DFT results

formula; system; functional; remark; reaction energy (from the separated reactants to the adsorbed products) [eV]
amorphous HfO2 with 6.7 F per nm²; "reaction [C2H6N]* + MoCl5 → Cl* + [C2H6N]MoCl4 at a full inhibitor layer of (dimethylamino)trimethylsilane (bound by SiMe3(NMe2) + F* → C2H6N* + SiC3H9F; 2.5 per nm²), 1.19 nm² cell"; HSE06-D3(BJ)//r²SCAN+rVV10; "not checked against measurements; in the adsorbed product the ligand only bridges to the surface; one patch of a glass that a learned potential made; other bonds change too; the slab has a lower form"; -1.91
amorphous SiO₂ with 4.1×10¹⁴ OH/cm²; reaction AlHMe2 → AlC2H6* + H* (AlHMe2 = hydridodimethylaluminium), 1.45 nm² periodic slab model; rev-vdW-DF2//r²SCAN+rVV10; "not checked against measurements; one patch of a glass that a learned potential made; the slab has a lower form"; -2.06